* rhombohedral Cd3Mg2SSe4(11-20) slab (#160), 8.4 Å thick: TASK EA 2.97 eV
* AcPtI, Br substituting for I in a sheet, 5.56% Br: PBEsol EA 4.00 eV
* tetragonal Cs2UO4 (cesium uranate) (#139), (100) surface plane, 6.5 Å thick: HSE06 EA 1.55 eV
* orthorhombic Bi2O2S (bismuth oxysulfide) (#58), (001) surface plane, 5.7 Å thick: HISS EA 4.46 eV
* tetragonal Cs2F5OV(100) slab (#107), 6.2 Å thick: AM05 EA 4.19 eV
* monoclinic Al5As2P3(100) slab (#5), 13.2 Å thick: r²SCAN EA 4.68 eV
* orthorhombic SSeW (#62), 2D form, thickness of 3 layers: HSE06+D3(BJ) EA 3.63 eV
* rhombohedral LuNaSe2(11-20) slab (#166), 10.0 Å thick: r2SCAN+SOC EA 2.86 eV
* rhombohedral At5K4Na(11-20) slab (#166), 7.5 Å thick: r2SCAN+rVV10 EA 2.00 eV
* monoclinic BeCl3Tl(001) slab (#12), 10.5 Å thick: TASK EA 1.17 eV
* Sr2AuBi, (110) film, about 8 Å thick, with As for the outermost Bi: r²SCAN EA 2.61 eV
* cubic BiPtS(001) slab (#198), 6.3 Å thick: r²SCAN EA 4.26 eV
* monoclinic Br4MnPb (#10), 2D form, thickness of 3 layers: rVV10 EA 4.50 eV
* tetragonal Cl6Cs2HgPd(100) slab (#139), 11.1 Å thick: r²SCAN EA 5.00 eV
* TlCdSbCl6 (P312), (11-20) surface, 3.4 Å film: TASK EA 3.83 eV
* monoclinic CuH2K(110) slab (#12), 8.3 Å thick: HISS EA 1.15 eV